First-principles data

## Al4 Cu1 Pt1 [I422, tetragonal], neutral Al$_{Pt}$ center, 24-atom supercell, referenced to the pure elements
LAK results
remark: doubtful: it includes the strain energy of another functional's geometry
formation energy: 2.5 eV

## ordered Hf$_{0.25}$Zr$_{0.75}$O$_2$ [I$\bar{4}$2m, tetragonal], Nb$_{Zr}$ center (site 1 of 2), 1 out of 6
PBE results
net spin moment of the cell: 1 μB

## As2 O6 Pb1 [P$\bar{3}$1m, trigonal]
PBE results
calculated band gap: 2.1 eV

## HfSnO4 [I41/amd], (101) surface, 9.7 Å film
PBE results
mean distance to the nearest neighbour: 1.974 Å
distance between the film's outermost nuclei: 8.336 Å
shortest distance between two atoms: 1.912 Å

## Sr2AlNbO6 [P4/mmm]
PBEsol results
remark: doubtful
mean electron effective mass: 0.40 electron masses

## β-GaSe [P63/mmc], sheet, 1 layer
HSE06@PBE results
electron affinity: 3.4 eV
measured: GaSe (phase not stated): electron affinity 3.35 eV

## ordered Mn$_3$Si$_{0.75}$Ge$_{0.25}$ [Pm$\bar{3}$m, cubic]
r2SCAN results
density of states within about 0.4 eV of the Fermi level: 0.637 states/eV per atom
spin polarisation near the Fermi level: 30.21 %
largest spin moment on one atom: 3.176 μB

## ordered Ni$_2$Ge$_{0.25}$Si$_{0.75}$ [Pm, monoclinic], Au$_{Ni}$ center (site 7 of 8), 12.5% Au substitution
PBEsol results
density of states within about 0.4 eV of the Fermi level: 0.448 states/eV per atom